MS-B86bl gives tetragonal Hf3Pb2 (P4/mbm) a density of states within about 0.2 eV of the Fermi level of 0.731 states/eV per atom. r2SCAN predicts that HfRuIn5 (P4/mmm) has a density of states within about 0.2 eV of the Fermi level of 0.396 states/eV per atom, a shear modulus (Hill average) of 36.53 GPa, a Young's modulus (Hill average) of 97.39 GPa, an elastic constant C11 of 151.0 GPa, an elastic constant C12 of 55.49 GPa and an elastic constant C13 of 80.02 GPa.